Simulation summary

| compound | space group | case | theory | work function [eV] |
|---|---|---|---|---|
| Al₃CuTi₂ | P6₃/mmc | (10-10)-oriented surface, 8.9 Å thin film | HSE06 | 4.07 |